SmAlSF<sub>4</sub> (#111) / r²SCAN+rVV10 / energy of formation: -3.62 eV per atom
W2CuSn (P4/nmm) / r2SCAN / density: 13.32 g/cm³ / energy above competing phases: 181 meV/atom / cohesive energy: 5.59 eV/atom / states at Fermi level: 0.39 per eV per atom
Bi<sub>2</sub>PN (#1) / r²SCAN+rVV10 / energy of formation: -0.10 eV per atom
Sr2CoRh (R3m) / r2SCAN / shear modulus: 12 GPa / Young's modulus: 32 GPa